The reaction Hf(NMe2)4 → Hf(NMe2)3* + NMe2* (Hf(NMe2)4 = tetrakis(dimethylamido)hafnium) at a full inhibitor layer of butyltrihydroxysilane (bound by Si(nBu)(OH)3 → SiC4H11O3* + ½ H2; 5.4 per nm²) on pristine W(110) (1.48 nm² periodic slab, gas held at 10 Pa) was studied in transition-state theory on r2SCAN+rVV10 (remark: not checked against measurements; a surface atom is drawn up, over an unknown barrier; from a constrained structure, not a true saddle; its electronic state is in doubt; with estimated vibrations), where its log10 of the prefactor of the reaction from the adsorbed state in s⁻¹ (250 °C) equals 8.2 and its log10 of the rate constant of the reaction from the adsorbed state in s⁻¹ (250 °C) equals -114.6.
The reaction Ge-H* + Ru(tmm)(CO)3 → Ge-Ru(CO)3(tmm·H)* (Ru(tmm)(CO)3 = tricarbonyl(trimethylenemethane)ruthenium) at a full inhibitor layer of (dimethylamino)trimethylsilane (bound by SiMe3(NMe2) + H* → SiC3H9* + C2H7N; 3.3 per nm²), less one molecule per cell, on Si<sub>0.5</sub>Ge<sub>0.5</sub>(100) whose mixed Si-Ge dimers bear OH on Si and H on Ge, on alternating sides of the row (1.22 nm² periodic slab, gas held at 10 Pa) was studied in transition-state theory on r2SCAN+rVV10 (remark: not checked against measurements; from a constrained structure, not a true saddle; one random arrangement of the alloy; with estimated vibrations), where its log10 of the prefactor of the reaction from the adsorbed state in s⁻¹ (250 °C) equals 12.8 and its log10 of the rate constant of the reaction from the adsorbed state in s⁻¹ (250 °C) equals 0.3.
The reaction Ru(tmm)(CO)3 → Ru(tmm)(CO)2* + CO* (Ru(tmm)(CO)3 = tricarbonyl(trimethylenemethane)ruthenium) at a full inhibitor layer of imidazole (bound by imidazole → C3H3N2* + ½ H2; 4.4 per nm²) on pristine Ru(0001) (1.57 nm² periodic slab, gas held at 10 Pa) was studied in transition-state theory on r2SCAN+rVV10 (remark: not checked against measurements; a spectator ligand has slipped on or left its metal; the inhibitors move aside, over an unknown barrier; with estimated vibrations), where its log10 of the prefactor of the reaction from the adsorbed state in s⁻¹ (250 °C) equals 12.5 and its log10 of the rate constant of the reaction from the adsorbed state in s⁻¹ (250 °C) equals -11.1.
The reaction [C6H5N]H* + Ru(EtCp)2 → [C6H5N]Ru(EtCp)* + EtCpH (Ru(EtCp)2 = bis(ethylcyclopentadienyl)ruthenium) at a full inhibitor layer of aniline (bound by aniline + OH* → C6H6N* + H2O; 3.8 per nm²), less one molecule per cell, on disordered RuO2 layer on Ru(0001), with 3.8 OH per nm² (a model of ruthenium's native oxide) (1.57 nm² cell, gas at 10 Pa) was studied in transition-state theory on r2SCAN+rVV10 (remark: not checked against measurements; one patch of a glass that a learned potential made; with estimated vibrations), where its log10 of the prefactor of the reaction from the adsorbed state in s⁻¹ (250 °C) equals 13.5 and its log10 of the rate constant of the reaction from the adsorbed state in s⁻¹ (250 °C) equals -16.7.
The reaction [C5HF6O2]* + HfCl4 → Cl* + [C5HF6O2]HfCl3* at a full inhibitor layer of hexafluoroacetylacetone (enol) (bound by Hhfac + OH* → C5HO2F6* + H2O; 2.5 per nm²), less one molecule per cell, on a-HfO<sub>2</sub> with a surface OH coverage of 6.7 per nm² (1.19 nm² periodic slab, gas held at 10 Pa) was studied in transition-state theory on r2SCAN+rVV10 (remark: not checked against measurements; a lower path may exist; from a constrained structure, not a true saddle; one patch of a glass that a learned potential made; the reference layer relaxed to a lower form; the top may be a constrained point on the way into the layer; the top of the way in, as none of the reaction's own was located; with estimated vibrations), where its log10 of the prefactor of the reaction from the adsorbed state in s⁻¹ (250 °C) equals 13.1 and its log10 of the rate constant of the reaction from the adsorbed state in s⁻¹ (250 °C) equals 3.0.
The reaction [C6H5N]H* + Ru(EtCp)2 → [C6H5N]Ru(EtCp)* + EtCpH (Ru(EtCp)2 = bis(ethylcyclopentadienyl)ruthenium) at a full inhibitor layer of aniline (bound by aniline → C6H6N* + H*; 1.4 per nm²), less one molecule per cell, on amorphous SiO<sub>2</sub> after drying, with exposed, strained Si and a free OH coverage of 1.4 per nm² (1.45 nm² periodic slab, gas held at 10 Pa) was studied in transition-state theory on r2SCAN+rVV10 (remark: not checked against measurements; crowded by its periodic images; one patch of a glass that a learned potential made; the slab has a lower form; with estimated vibrations), where its log10 of the prefactor of the reaction from the adsorbed state in s⁻¹ (250 °C) equals 11.1 and its log10 of the rate constant of the reaction from the adsorbed state in s⁻¹ (250 °C) equals -16.7.
The reaction Mo(CO)6 → Mo(CO)5* + CO* at a full inhibitor layer of octylphosphonic acid (bound by OctPO3H2 → PC8H18O3* + ½ H2; 5.0 per nm²), less one molecule per cell, on clean TiN(100) surface (1.78 nm² periodic slab, gas held at 10 Pa) was studied in transition-state theory on r2SCAN+rVV10 (remark: not checked against measurements; a surface atom is drawn up, over an unknown barrier; from a constrained structure, not a true saddle; its electronic state is in doubt; with estimated vibrations), where its log10 of the prefactor of the reaction from the adsorbed state in s⁻¹ (250 °C) equals 10.6 and its log10 of the rate constant of the reaction from the adsorbed state in s⁻¹ (250 °C) equals -56.1.
The reaction [C6H5N]H* + Hf(NMe2)4 → [C6H5N]Hf(NMe2)3* + HNMe2 (Hf(NMe2)4 = tetrakis(dimethylamido)hafnium) at a full inhibitor layer of aniline (bound by aniline → C6H6N* + ½ H2; 3.7 per nm²) on bare Cu(110) (1.08 nm² cell, gas at 10 Pa) was studied in transition-state theory on r2SCAN+rVV10 (remark: not checked against measurements; a lower path may exist; an unconfirmed saddle; with estimated vibrations), where its log10 of the prefactor of the reaction from the adsorbed state in s⁻¹ (250 °C) equals 9.9 and its log10 of the rate constant of the reaction from the adsorbed state in s⁻¹ (250 °C) equals -8.4.